DFT results

cubic GaN crystal with 10^15.2 magnesium atoms per cubic centimeter, grown at 850 °C and anion share 1 in a hydrogen ambient of 10^−2 bar and subsequently heat-treated at 800 °C / r²SCAN (remark: hydrogen from H2 or its compound with the anion, whichever gives it the lower chemical potential) / Fermi level at 300 K: 0.285 eV / acceptor level: 0.127 eV